compound  system  method  remark  EB(In 3d) − ⟨EB(In 3d, defect-free film)⟩ [eV]
non-crystalline InGaZnO₄  In atom (with a share of the trapped electrons; neighbours O at 2.13, 2.19, 2.38 and 2.61 Å; nearest metal Zn at 2.94 Å; 2.87 Å from the defect) at interstitial H (charge -1; as a hydroxyl; nearest metals Ga at 2.4 Å, Ga at 2.6 Å, Zn at 2.9 Å, In at 2.9 Å and Zn at 3.0 Å)  r²SCAN ΔSCF  not checked against measurements; a learned potential made the glass; it may ionize in a larger cell; metals trap two of the electrons, and in HSE06 such forms are almost never as stable as charge +1; includes a lasting rearrangement of the glass; without the cell's charged background, about 0.2 eV higher per unit of positive charge  -0.94